{"compound": "Mg3Rh3CuZn2", "space_group": "No. 189", "method": "DFT-r2SCAN", "unscreened plasma energy of free electrons [eV]": 5.00, "least unscreened plasma energy over polarisations [eV]": 3.99, "lowest plasmon [eV]": 13.94, "plasmonic quality −ε1/ε2 at 633 nm": 0.31, "sunlight absorbed by an opaque piece [%]": 40, "daylight through a 10 nm film [%]": 34}
{"compound": "M-EuTaO4", "method": "DFT-HSE06", "calculated least direct gap [eV]": 3.41}